[HSE12s] Co2ZrSi2 (space group I4/mmm), -3% uniaxial strain along [100], other dimensions held: calculated band gap = 0.00 eV